Task: estimate the r²SCAN result for the (010) surface of Cd3HgSeTe3 [Cm] (6.8 Å film).
Answer: surface energy per unit area 0.26 J/m^2